Computed values

When an iodine-on-sulfur substitution (site 2 of 3) in Re2S3Te [No. 2] (1 in 18) is calculated with LDA (remark: doubtful: it includes the strain energy of another functional's geometry), the energy of substitution is 2.12 eV. We ran r²SCAN on the (100) surface of Pd2In3 [P4/mbm] (10.9 Å film) and found that its electron work function is 4.48 eV. When an aluminum-on-platinum substitution in CaPtF6 [No. 148] (1 in 4) is calculated with r²SCAN, the calculated maximum gap around the Fermi energy is 3.160 eV and the calculated gap between the highest occupied and lowest unoccupied levels is 0.000 eV. When a neutral tellurium-on-palladium antisite defect in Pd2Te3 [No. 166] (35-atom cell) is calculated with MGGAC, the density of electronic states g(E) within roughly 0.4 eV on either side of the Fermi level is 0.512 states/eV per atom.